DFT results

Compound & Symmetry & Theory & K_0 [GPa] \\
\hline
AgPt2Sc & I4/mmm, No. 139 & DFT-PBEsol & 180 \\